Simulation summary

crystal & symmetry & case & functional & electron affinity χ [eV] \\
\hline
(001)-oriented NbAl₂KO₆ surface & C2/c, no. 15 & 11.3 Å thick film & HISS+SOC & 2.8 \\